Simulation summary

| compound | symmetry | system | method | volume [A^3/atom] |
|---|---|---|---|---|
| Mo1 N2 O2 Ti1 | C2/m, no. 12 | (010) in-plane biaxial strain of -0.5% | DFT (PBEsol) | 12 |
| Co4ZnGe3 | R3 | - | DFT (PBEsol) | 12 |